Simulation summary

Al8Ir2Ge (C2/m) by r2SCAN+SOC (remark: doubtful: it includes the strain energy of another functional's geometry) -> energy of formation -0.5 eV per atom